Within r²SCAN with HSE06 band edges, Ru at the W position in tungsten trioxide (P21/c, no. 14) is found to have an E_ZPL (hole capture, initial charge -1) of 1.56 eV, a structural relaxation energy after a defect of charge -1 captures a hole of 0.72 eV, an avg. phonon energy (h⁺ capture at q = -1) of 70 meV, a lower-bound estimate of the Huang–Rhys parameter S for hole trapping in charge state -1 of 10.3, a ΔEb (classical, nonradiative hole capture, q = -1) of 0.24 eV and a photoluminescence linewidth at 300 K for recombination of a valence-band hole with the defect in charge state -1 of 0.57 eV.
Ru at the Ta position in B-tantalum pentoxide was studied in HSE06, where its ZPL position for electron capture by a center of charge 0 equals 2.41 eV, its relaxation energy E_rel (electron capture, initial charge 0) equals 0.79 eV, its mean phonon energy Eph for capture of an electron by the 0 charge state equals 90 meV, its Huang–Rhys factor (lower bound) for electron capture in the 0 charge state equals 8.8, its classical CC-diagram barrier to nonradiative electron trapping by a defect of charge 0 equals 0.83 eV and its emission maximum assuming radiative electron capture by a center of charge 0 equals 1.62 eV.
Within r²SCAN+rVV10 with HSE06 band edges, interstitial Mn in α-GeTe (R3m) (remark: a lower state may be missing; this method missed its lab check on levels) is found to have a ZPL position for electron capture by a center of charge +2 of 0.37 eV, a relaxation energy E_rel (electron capture, initial charge +2) of 0.13 eV, a mean phonon energy Eph for capture of an electron by the +2 charge state of 12 meV, a Huang–Rhys factor (lower bound) for electron capture in the +2 charge state of 10.7, a classical CC-diagram barrier to nonradiative electron trapping by a defect of charge +2 of 0.11 eV and an emission bandwidth at 300 K for electron capture by a center of charge +2 of 0.20 eV.
Ni at the Si position in 3C-silicon carbide was studied in HSE06 (remark: this method missed its lab check on levels), where its ZPL position for electron capture by a center of charge 0 equals 1.29 eV, its relaxation energy E_rel (electron capture, initial charge 0) equals 0.27 eV, its mean phonon energy Eph for capture of an electron by the 0 charge state equals 83 meV, its Huang–Rhys factor (lower bound) for electron capture in the 0 charge state equals 3.3, its classical CC-diagram barrier to nonradiative electron trapping by a defect of charge 0 equals 0.95 eV and its emission maximum assuming radiative electron capture by a center of charge 0 equals 1.01 eV.
Within HSE06, Cr at a substitutional site in diamond cubic silicon (Fd-3m, no. 227) (remark: may be too deep; this method missed its lab check on levels) is found to have an E_ZPL (hole capture, initial charge -1) of 0.91 eV.
Within r²SCAN with HSE06 band edges, Gd at the Ge position in zinc blende Ge0.5Si0.5 (remark: not converged with the cell's size; a charge may not be stable; this method missed its lab check on levels) is found to have a ZPL position for electron capture by a center of charge 0 of 0.71 eV, a relaxation energy E_rel (electron capture, initial charge 0) of 0.19 eV, a mean phonon energy Eph for capture of an electron by the 0 charge state of 22 meV, a Huang–Rhys factor (lower bound) for electron capture in the 0 charge state of 8.8, a classical CC-diagram barrier to nonradiative electron trapping by a defect of charge 0 of 0.34 eV and an emission bandwidth at 300 K for electron capture by a center of charge 0 of 0.24 eV.
In at the Hf position in ordered Hf0.5Zr0.5O2 (Cmmm, no. 65) was studied in r²SCAN with HSE06 band edges + a polaron self-interaction correction (remark: this method missed its lab check on levels), where its ZPL position for electron capture by a center of charge 0 equals 4.64 eV, its relaxation energy E_rel (electron capture, initial charge 0) equals 1.29 eV, its mean phonon energy Eph for capture of an electron by the 0 charge state equals 49 meV, its Huang–Rhys factor (lower bound) for electron capture in the 0 charge state equals 26.4, its classical CC-diagram barrier to nonradiative electron trapping by a defect of charge 0 equals 2.18 eV and its emission bandwidth at 300 K for electron capture by a center of charge 0 equals 0.69 eV.
Pd on In's site in bixbyite In2O3 (Ia-3) (on the 8a site with 6 O neighbours at a mean 2.18 Å) was studied in DD-RSH-CAM, where its E_ZPL (hole capture, initial charge 0) equals 2.72 eV, its structural relaxation energy after a defect of charge 0 captures a hole equals 1.29 eV, its avg. phonon energy (h⁺ capture at q = 0) equals 53 meV, its lower-bound estimate of the Huang–Rhys parameter S for hole trapping in charge state 0 equals 24.4, its ΔEb (classical, nonradiative hole capture, q = 0) equals 0.40 eV and its free-to-bound emission peak (radiative hole capture, initial q = 0) equals 1.43 eV.
Interstitial O in wurtzite GaN (P63mc) was studied in r²SCAN with HSE06 band edges (remark: a lower state may be missing), where its ZPL position for electron capture by a center of charge +1 equals 2.04 eV, its relaxation energy E_rel (electron capture, initial charge +1) equals 0.94 eV, its mean phonon energy Eph for capture of an electron by the +1 charge state equals 84 meV, its classical CC-diagram barrier to nonradiative electron trapping by a defect of charge +1 equals 0.32 eV and its emission bandwidth at 300 K for electron capture by a center of charge +1 equals 0.69 eV.
A Co interstitial in 2H-tungsten diselenide (P63/mmc, no. 194) was studied in DD-RSH-CAM (remark: a lower state may be missing; this method missed its lab check on levels), where its ZPL position for electron capture by a center of charge +2 equals 1.01 eV, its relaxation energy E_rel (electron capture, initial charge +2) equals 0.05 eV, its emission maximum assuming radiative electron capture by a center of charge +2 equals 0.96 eV and its emission bandwidth at 300 K for electron capture by a center of charge +2 equals 0.12 eV.
A Cu interstitial in α-quartz germanium dioxide (P3121, no. 152) was studied in DD-RSH-CAM (remark: a lower state may be missing; this method missed its lab check on levels), where its E_ZPL (hole capture, initial charge +1) equals 4.81 eV, its structural relaxation energy after a defect of charge +1 captures a hole equals 1.38 eV, its avg. phonon energy (h⁺ capture at q = +1) equals 60 meV, its ΔEb (classical, nonradiative hole capture, q = +1) equals 2.15 eV, its free-to-bound emission peak (radiative hole capture, initial q = +1) equals 3.44 eV and its photoluminescence linewidth at 300 K for recombination of a valence-band hole with the defect in charge state +1 equals 0.75 eV.
Within DD-RSH-CAM, Ti on Cd's site in wurtzite CdSe (P63mc) (remark: this method missed its lab check on levels) is found to have an E_ZPL (hole capture, initial charge 0) of 1.50 eV.
Within HSE06, Sn on As's site in zinc-blende AlAs (F-43m) (remark: not checked against measurements) is found to have a ZPL position for electron capture by a center of charge 0 of 1.27 eV, a relaxation energy E_rel (electron capture, initial charge 0) of 0.34 eV, a mean phonon energy Eph for capture of an electron by the 0 charge state of 39 meV, a Huang–Rhys factor (lower bound) for electron capture in the 0 charge state of 8.8, a classical CC-diagram barrier to nonradiative electron trapping by a defect of charge 0 of 0.62 eV and an emission maximum assuming radiative electron capture by a center of charge 0 of 0.92 eV.
Rh at the Si position in β-silicon nitride was studied in HSE06, where its E_ZPL (hole capture, initial charge -2) equals 3.31 eV, its structural relaxation energy after a defect of charge -2 captures a hole equals 0.75 eV, its avg. phonon energy (h⁺ capture at q = -2) equals 96 meV, its lower-bound estimate of the Huang–Rhys parameter S for hole trapping in charge state -2 equals 7.8, its ΔEb (classical, nonradiative hole capture, q = -2) equals 2.19 eV and its free-to-bound emission peak (radiative hole capture, initial q = -2) equals 2.56 eV.
A Ti interstitial in hawleyite (cadmium sulfide) was studied in DD-RSH-CAM (remark: a lower state may be missing; this method missed its lab check on levels), where its ZPL position for electron capture by a center of charge +3 equals 1.39 eV, its relaxation energy E_rel (electron capture, initial charge +3) equals 0.63 eV, its mean phonon energy Eph for capture of an electron by the +3 charge state equals 37 meV, its Huang–Rhys factor (lower bound) for electron capture in the +3 charge state equals 16.9, its classical CC-diagram barrier to nonradiative electron trapping by a defect of charge +3 equals 0.23 eV and its emission maximum assuming radiative electron capture by a center of charge +3 equals 0.76 eV.
Within DD-RSH-CAM, Ga on Nb's site in B-Nb2O5 (C2/c) is found to have a ZPL position for electron capture by a center of charge -1 of 2.76 eV, a relaxation energy E_rel (electron capture, initial charge -1) of 1.91 eV, a mean phonon energy Eph for capture of an electron by the -1 charge state of 49 meV, a Huang–Rhys factor (lower bound) for electron capture in the -1 charge state of 39.0, a classical CC-diagram barrier to nonradiative electron trapping by a defect of charge -1 of 0.10 eV and an emission maximum assuming radiative electron capture by a center of charge -1 of 0.85 eV.